gas-phase electron-impact dissociative ionization e + La(SH)2 → La(SH)⁺ + SH + 2e
functional: ωB97M-V//ωB97X-D3(BJ)
remark: not checked against measurements
0 K thermochemical limit for the reaction: 9.33 eV

bulk hcp Ru, stress-free
functional: r²SCAN+rVV10
remark: not checked against measurements
lattice constant a: 2.699 Å
lattice constant c: 4.255 Å

H/Si(111) at a coverage of one H on every top-layer Si atom, etch step (*Si)GeF3 + HF(g) → *SiH + GeF4(g) (HF breaking the last Ge-Si back bond), 1.15 nm² surface cell
functional: r²SCAN+rVV10
change in zero-point energy from the adsorbed reactant to the transition state: -0.14 eV
ZPE(TS) − ZPE(separated reactants): -0.08 eV
change in zero-point energy upon adsorption, before reaction: 0.06 eV
ZPVE term in ΔEr (sep. reactants → sep. products): 0.01 eV

3C-SiC (space group F-43m), B on Si's site, 3C polytype, charge 0, spin 1/2, about C3v symmetry, nucleus: C with 4 Si at 1.89 to 1.90 Å, 2.96 Å from the atom with the most spin, mean of 3 alike
functional: PBEsol on HSE06 geometries
isotropic HFCC for ¹³C: 10.1 MHz
dipolar ¹³C hyperfine coupling constant T (A∥ = a_iso + 2T): 5.07 MHz
net spin within the atom's Voronoi cell: 0.047 electrons

(-111) face of bare monoclinic HfO2, ordered monolayer of the sulfonic acid C6H6O3S (R-SO3H → RSO3* + H*, R = phenyl, H* on a surface anion), molecular coverage 4.58 nm⁻², 2 per periodic cell
functional: rev-vdW-DF2
remark: this kind of calculation missed its lab check; such changes were mostly too negative
surface-dipole contribution to the work function change on coating (vacuum-level step, no band bending): -1.64 eV

α-cristobalite SiO2(101) terminated by 4.9 non-geminal single silanol groups per nm², reaction O-Sn(NMe2)3* + NH3 → O-Sn(NH2)(NMe2)2* + HNMe2 (co-reactant's ligand exchange; following O-H* + Sn(NMe2)4 → O-Sn(NMe2)3* + HNMe2; the grafted Sn is bonded to one O of the surface), 1.63 nm² surface cell
functional: transition-state theory on HSE06-D3(BJ)//r²SCAN+rVV10
remark: r2SCAN+rVV10 missed its lab check on barriers; the products lie above the transition state
lg(r/s⁻¹) per free surface site, gas → TS, 1 Torr, 100 °C: 3.7
lg(r/s⁻¹) per free surface site, gas → TS, 1 Torr, 200 °C: 3.1
lg(r/s⁻¹) per free surface site, gas → TS, 1 Torr, 300 °C: 2.8
lg(r/s⁻¹) per free surface site, gas → TS, 1 Torr, 400 °C: 2.5
log10 k (s⁻¹) for barrier crossing from the adsorbed state, 100 °C: 5.4
log10 k (s⁻¹) for barrier crossing from the adsorbed state, 200 °C: 6.7

the reaction OBO* → BO* + O* on Rh(111)
functional: harmonic transition-state theory on RPBE//rev-vdW-DF2
log10(kf/s⁻¹) at 200 °C: -3.0
log10(kf/s⁻¹) at 300 °C: -0.3
log10(kf/s⁻¹) at 400 °C: 1.6
base-10 logarithm of the per-site reverse rate constant in s⁻¹ at 300 °C and unit coverages: 3.3

interstitial H near the interface of SiO2 on Si0.75Ge0.25(001) strained to Si, 1.9 Å into the amorphous SiO2 from interface 2, bonded to 1 O at charge +1, bonded to 1 Si at charge -1
functional: TASK
remark: one site in one model; shallow levels aren't counted; a lower state of another sort isn't counted; its depth differs with its charge
lowest-energy charge state with the Fermi level at the Si0.75Ge0.25 valence band edge: 1 e
lowest-energy charge state with the Fermi level at the Si0.75Ge0.25 CBM: -1 e

reaction Ti(N(CH3)2)2(CH3)Cl* → Ti(N(CH3)2)2Cl* + CH3* on Al-terminated Al3Ti(110)
functional: harmonic transition-state theory on optB88-vdW//rev-vdW-DF2
remark: the same calculation in rev-vdW-DF2 missed its lab check on barriers
log10(kf/s⁻¹) at 200 °C: 8.6
log10(kf/s⁻¹) at 300 °C: 9.5
log10(kf/s⁻¹) at 400 °C: 10.1
base-10 logarithm of the per-site reverse rate constant in s⁻¹ at 300 °C and unit coverages: 5.3

product complex for the gas-phase abstraction reaction NbCl5 + SiH3 → NbCl4 + SiH3Cl, doublet state
functional: PW6B95-D3(BJ)//ωB97X-D3(BJ)
remark: not checked against measurements
ΔH(298 K) relative to separated reactants: -193.0 kJ/mol

elementary step Ta(NH3)F3* → Ta(NH2)(HF)F2* on the N termination of ε-TaN(10-11)
functional: r²SCAN+rVV10//rev-vdW-DF2
remark: the same calculation in rev-vdW-DF2 missed its lab check; the saddle has no imaginary mode on a rigid slab; a lower path, on which other bonds change too, may exist
reaction barrier measured from the adsorbed reactant: 2.15 eV

charge-compensated La/Ce co-doped polar orthorhombic ZrO2 (Pca2_1) with La on 6.25% and Ce on 3.12% of cation sites and vacancies on 1.56% of O sites, cell and ions relaxed to zero stress, single Zr29La2CeO63 SQS cell, single-domain state, 1 along the long axis, 3 along P measured from the fluorite phase
functional: r²SCAN+rVV10
remark: not checked against measurements
piezoelectric stress constant e33: -1.68 C m⁻²
piezoelectric stress constant e31: -1.24 C m⁻²
piezoelectric stress constant e32: -1.76 C m⁻²
piezoelectric stress constant e15: -0.20 C m⁻²
piezoelectric stress constant e24: 0.73 C m⁻²

bulk crystalline ScF3 (space group Pm-3m), etch reaction ScF3(s) + NH3(g) → ScF3(NH3)(g)
functional: rev-vdW-DF2//r²SCAN+rVV10
remark: only r2SCAN+rVV10 has a lab check's verdict
overall reaction energy per removed atom: 1.84 eV

gaseous MoBr5, name: molybdenum pentabromide
functional: ωB97M-V without VV10//ωB97X-D3(BJ)
remark: not checked against measurements
isotropic static electronic polarizability: 24.0 Å3

gaseous AlOF⁻, doublet, anion of: fluorooxoaluminium
functional: ωB97X-D3(BJ)
harmonic vibrational frequency of mode 1 of 3 (ascending order): 250 1/cm
harmonic vibrational frequency of mode 2 of 3 (ascending order): 651 1/cm
harmonic vibrational frequency of mode 3 of 3 (ascending order): 997 1/cm

the reaction CH3CH2CHC* → CH3CHCHC* + H* on Si-terminated C54-TiSi2(111)
functional: rev-vdW-DF2
remark: not checked against measurements
ΔE of reaction with adsorbates at infinite separation: 0.27 eV